Calculations on the (100) face of Hg3Se4Zn in I-42m, tetragonal (12.0 Å film) with PET-MAD-S 1.6 (machine-learned potential) yield a surface energy of 0.4 J/m².

Calculations on substitutional copper on the manganese site (Cu_Mn) in Fe9Mn2Pt in P2/m, monoclinic (1 in 6) with DFT (PBEsol) yield a lattice parameter a of 6.366 Å, a b-axis length of 2.806 Å, a c lattice constant of 8.046 Å, a ⟨d⟩ from the doped site to its 14 NNs of 2.616 Å and a per-atom volume change ΔV/V_0 of 0.491 %.

With r2SCAN meta-GGA, we obtain for HfN16Ti11 in Pm, monoclinic a cell volume per atom of 10 Å³/atom.

Calculations on substitutional silicon on the aluminum site (Si_Al) in AlCs2F5 in P4/mmm, tetragonal (1 in 4) with DFT-LDA (remark: doubtful) yield a net spin magnetisation per cell of 0.111 Bohr magnetons and a max. atomic spin moment m_s of 0.001 Bohr magnetons.